tetragonal ScCd₂CuTe₄ in I4̄2m by PET-MAD-S 1.6 (machine-learned potential) -> V/N 32.6 Å³/atom